Computed values

Mo(NH3)Cl2(ad) → Mo(NH3)Cl(ad) + Cl(ad) on β-Mo2N(001) (Mo/N-terminated) | harmonic transition-state theory on optB88-vdW//rev-vdW-DF2 (remark: the same calculation in rev-vdW-DF2 missed its lab check on barriers) | log10(k_1/s⁻¹), forward step, T = 200 °C 8.4 | log10(k_1/s⁻¹), forward step, T = 300 °C 9.2 | log10(k_1/s⁻¹), forward step, T = 400 °C 9.8 | log10 of the reverse rate coefficient in s⁻¹ per surface site at 300 °C, for unit coverages of the reacting species 11.9
loss of one Br atom from adsorbed MoO2Br to the Mo(321) surface, leaving MoO2* and Br* | harmonic transition-state theory on optB88-vdW//rev-vdW-DF2 (remark: the same calculation in rev-vdW-DF2 missed its lab check on barriers) | log10(k_1/s⁻¹), forward step, T = 200 °C 11.3 | log10(k_1/s⁻¹), forward step, T = 300 °C 11.5 | log10(k_1/s⁻¹), forward step, T = 400 °C 11.7 | log10 of the reverse rate coefficient in s⁻¹ per surface site at 300 °C, for unit coverages of the reacting species 4.3
the reaction C2H4* → CH2CH* + H* on Ru(0001) | harmonic transition-state theory on RPBE//rev-vdW-DF2 | log10(k_1/s⁻¹), forward step, T = 200 °C 11.1 | log10(k_1/s⁻¹), forward step, T = 300 °C 11.5 | log10(k_1/s⁻¹), forward step, T = 400 °C 11.7 | log10 of the reverse rate coefficient in s⁻¹ per surface site at 300 °C, for unit coverages of the reacting species 8.0 | reactive sticking coefficient at 300 °C (log10) -0.8
surface reaction RhO(ads) → Rh(ads) + O(ads) on Rh(111) | harmonic transition-state theory on optB88-vdW//rev-vdW-DF2 (remark: the same calculation in rev-vdW-DF2 missed its lab check on barriers) | log10(k_1/s⁻¹), forward step, T = 200 °C 11.7 | log10(k_1/s⁻¹), forward step, T = 300 °C 11.9 | log10(k_1/s⁻¹), forward step, T = 400 °C 12.1 | log10 of the reverse rate coefficient in s⁻¹ per surface site at 300 °C, for unit coverages of the reacting species 9.6
splitting of cyclo[CH(SiH3)CHCHCHCH]* into cyclopentadienyl* and SiH3* on C54-type TiSi2(111) with Si termination | harmonic transition-state theory on rev-vdW-DF2 (remark: this method missed its lab check on barriers) | log10(k_1/s⁻¹), forward step, T = 200 °C 8.0 | log10(k_1/s⁻¹), forward step, T = 300 °C 8.7 | log10(k_1/s⁻¹), forward step, T = 400 °C 9.2 | reactive sticking coefficient at 300 °C (log10) -2.9
reaction CNC(CH3)NCHO* + O* → CNC(CH3)NCO* + OH* on the Ir(111) surface | harmonic transition-state theory on rev-vdW-DF2 (remark: this method missed its lab check on barriers) | log10 of the forward rate constant in site⁻¹ s⁻¹ at 200 °C and unit coverages -7.8 | log10 of the forward rate constant in site⁻¹ s⁻¹ at 300 °C and unit coverages -3.9 | log10 of the forward rate constant in site⁻¹ s⁻¹ at 400 °C and unit coverages -1.2 | log10 of the reverse rate coefficient in s⁻¹ per surface site at 300 °C, for unit coverages of the reacting species -4.9
H* + MoBr2* → HBr* + MoBr* on Si-terminated tetragonal MoSi2(112) | harmonic transition-state theory on optB88-vdW//rev-vdW-DF2 (remark: the same calculation in rev-vdW-DF2 missed its lab check on barriers) | log10 of the forward rate constant in site⁻¹ s⁻¹ at 200 °C and unit coverages -6.5 | log10 of the forward rate constant in site⁻¹ s⁻¹ at 300 °C and unit coverages -3.1 | log10 of the forward rate constant in site⁻¹ s⁻¹ at 400 °C and unit coverages -0.6 | log10 of the reverse rate coefficient in s⁻¹ per surface site at 300 °C, for unit coverages of the reacting species 10.8
the reaction CH3N* → CH2N* + H* on Al/Rh-terminated RhAl(110) | harmonic transition-state theory on rev-vdW-DF2 (remark: this method missed its lab check on barriers) | log10(k_1/s⁻¹), forward step, T = 200 °C 4.8 | log10(k_1/s⁻¹), forward step, T = 300 °C 6.1 | log10(k_1/s⁻¹), forward step, T = 400 °C 7.1 | log10 of the reverse rate coefficient in s⁻¹ per surface site at 300 °C, for unit coverages of the reacting species 5.5
cyclo[CH2CH2CH2CHCH]* → cyclo[CH2CH2CHCHCH]* + H* on Ni(111) | harmonic transition-state theory on r2SCAN+rVV10//rev-vdW-DF2 (remark: the same calculation in rev-vdW-DF2 missed its lab check on barriers) | log10(k_1/s⁻¹), forward step, T = 200 °C 9.5 | log10(k_1/s⁻¹), forward step, T = 300 °C 10.1 | log10(k_1/s⁻¹), forward step, T = 400 °C 10.6 | log10 of the reverse rate coefficient in s⁻¹ per surface site at 300 °C, for unit coverages of the reacting species 8.1 | reactive sticking coefficient at 300 °C (log10) 0.0
reaction RuO* → Ru* + O* on Ru/Si-terminated CsCl-type RuSi(110) | harmonic transition-state theory on optB88-vdW//rev-vdW-DF2 (remark: the same calculation in rev-vdW-DF2 missed its lab check on barriers) | log10(k_1/s⁻¹), forward step, T = 200 °C 6.2 | log10(k_1/s⁻¹), forward step, T = 300 °C 7.3 | log10(k_1/s⁻¹), forward step, T = 400 °C 8.0 | log10 of the reverse rate coefficient in s⁻¹ per surface site at 300 °C, for unit coverages of the reacting species 5.3
reaction ZrBr3* → ZrBr2* + Br* on Si-terminated ZrSi2(021) (axes c < a < b) | harmonic transition-state theory on RPBE//rev-vdW-DF2 | log10(k_1/s⁻¹), forward step, T = 200 °C 5.6 | log10(k_1/s⁻¹), forward step, T = 300 °C 6.9 | log10(k_1/s⁻¹), forward step, T = 400 °C 7.7 | log10 of the reverse rate coefficient in s⁻¹ per surface site at 300 °C, for unit coverages of the reacting species 4.6
the reaction COOH* → CO* + OH* on Al-terminated Al3Ti(110) | harmonic transition-state theory on RPBE//rev-vdW-DF2 | log10(k_1/s⁻¹), forward step, T = 200 °C 7.1 | log10(k_1/s⁻¹), forward step, T = 300 °C 8.1 | log10(k_1/s⁻¹), forward step, T = 400 °C 8.8 | log10 of the reverse rate coefficient in s⁻¹ per surface site at 300 °C, for unit coverages of the reacting species -2.5
reaction Al(EtCp)I2* → Al(EtCp)I* + I* on Al/Ir-terminated IrAl(110) | harmonic transition-state theory on rev-vdW-DF2 (remark: this method missed its lab check on barriers; the barrier may be too low, as DFT didn't follow the whole path; the barrier may be far too high, as the path may not begin at the reactant's lowest pose) | log10(k_1/s⁻¹), forward step, T = 200 °C 8.0 | log10(k_1/s⁻¹), forward step, T = 300 °C 9.0 | log10(k_1/s⁻¹), forward step, T = 400 °C 9.7 | log10 of the reverse rate coefficient in s⁻¹ per surface site at 300 °C, for unit coverages of the reacting species 5.2 | reactive sticking coefficient at 300 °C (log10) 0.0
breakdown of CCHCHCC already adsorbed on Al/Ni-terminated NiAl(110) into CHCC* and CHC* | harmonic transition-state theory on rev-vdW-DF2 (remark: this method missed its lab check on barriers) | log10(k_1/s⁻¹), forward step, T = 200 °C -2.6 | log10(k_1/s⁻¹), forward step, T = 300 °C 0.1 | log10(k_1/s⁻¹), forward step, T = 400 °C 2.1 | log10 of the reverse rate coefficient in s⁻¹ per surface site at 300 °C, for unit coverages of the reacting species 6.8